r2SCAN meta-GGA predicts that ZrSi2 in Cmcm has a bulk modulus B (uniform strain, no internal relaxation) of 136 GPa.
r2SCAN meta-GGA gives Al3Ru2 in I4/mmm, no. 139 a bulk modulus B (uniform strain, no internal relaxation) of 199 GPa.
r2SCAN meta-GGA predicts that CoAl in Pm-3m (remark: run without spin, though r2SCAN would give the crystal moments) has a bulk modulus B (uniform strain, no internal relaxation) of 198 GPa.
r2SCAN meta-GGA predicts that Au in Fm-3m has a bulk modulus B (uniform strain, no internal relaxation) of 154 GPa.
r2SCAN meta-GGA gives NbN in P-6m2 a bulk modulus B (uniform strain, no internal relaxation) of 333 GPa.
r2SCAN meta-GGA gives Ru in P6_3/mmc, no. 194 a bulk modulus B (uniform strain, no internal relaxation) of 339 GPa.
r2SCAN meta-GGA predicts that Rh in Fm-3m, no. 225 has a bulk modulus B (uniform strain, no internal relaxation) of 282 GPa.
r2SCAN meta-GGA gives Ag in Fm-3m a bulk modulus B (uniform strain, no internal relaxation) of 104 GPa.
r2SCAN meta-GGA gives amorphous W50Si20N30 (a-W50Si20N30) (non-spin-polarized) (remark: not checked against measurements; a learned potential made the glass; rough, from one cell) a bulk modulus of 250 GPa.
r2SCAN meta-GGA gives AlTiN2 in I4_1/amd, no. 141 a bulk modulus B (uniform strain, no internal relaxation) of 278 GPa.
r2SCAN meta-GGA predicts that Nb2N in P-31m has a bulk modulus B (uniform strain, no internal relaxation) of 272 GPa.
r2SCAN meta-GGA gives TiB2 in P6/mmm a bulk modulus B (uniform strain, no internal relaxation) of 262 GPa.
r2SCAN meta-GGA predicts that Al in Fm-3m, no. 225 has a bulk modulus B (uniform strain, no internal relaxation) of 94 GPa.
r2SCAN meta-GGA gives amorphous Ru80P20 (a-Ru80P20) (non-spin-polarized) (remark: not checked against measurements; a learned potential made the glass; rough, from one cell) a bulk modulus of 290 GPa.
r2SCAN meta-GGA gives amorphous Ta2N (a-Ta2N) (non-spin-polarized) (remark: not checked against measurements; a learned potential made the glass; rough, from one cell) a bulk modulus of 240 GPa.
r2SCAN meta-GGA predicts that RuO2 in P4_2/mnm, no. 136 (remark: run without spin, though r2SCAN would give the crystal moments) has a bulk modulus B (uniform strain, no internal relaxation) of 290 GPa.